{"compound": "La2WMoC3 (lanthanum tungsten molybdenum carbide)", "space_group": "Cm", "system": "(010)-oriented surface, 8.5 Å thick layer", "method": "rev-vdW-DF2", "remark": "doubtful: it includes the strain energy of another functional's geometry", "surface energy [J/m²]": 1.84}
{"compound": "PrRu2Ge2 (praseodymium ruthenium germanide)", "space_group": "I4/mmm", "system": "neutral missing Ru atom (v(Ru)), simulation box of 25 atoms", "method": "DFT-PBEsol", "mean outward shift of the defect site's first shell of neighbours [Å]": -0.234, "largest shift of a host atom [Å]": 0.241}
{"compound": "CsScUSe5 (cesium scandium uranium selenide)", "space_group": "Cmcm", "system": "neutral native Sc interstitial (Sc(i)), simulation box of 32 atoms", "method": "DFT-PBEsol", "largest shift of a host atom [Å]": 0.288}
{"compound": "GeAs2Te4", "space_group": "R-3m", "system": "Cu at the Ge position (Cu(Ge)), sublattice concentration 1/4", "method": "DFT-HSE06", "remark": "doubtful: it includes the strain energy of another functional's geometry", "substitution energy [eV]": 0.28}